DFT results

r2SCAN+rVV10 run on rhombohedral Sb (0001)/trigonal La2O3 (0001) (remark: this method failed a lab check: work of separation) finished: work of separation = 0.332 J/m²
r2SCAN+rVV10 run on cubic LiCl (100)/trigonal La2O2S (01-11) finished: work of separation = 0.451 J/m², shortest distance across = 1.89 Å, interface dipole = 0.605 eV